Computed values

* ferroelectric LiNbO3 (R3c), Gd on Nb's site: HSE06 shortest Gd–O bond length, q = +4 2.19 Å, distance of the Gd atom from the lattice site, charge +4 0.36 Å, shortest Gd–O bond length, q = +2 2.13 Å, distance of the Gd atom from the lattice site, charge +2 0.07 Å, shortest Gd–O bond length, q = -2 2.17 Å, distance of the Gd atom from the lattice site, charge -2 0.01 Å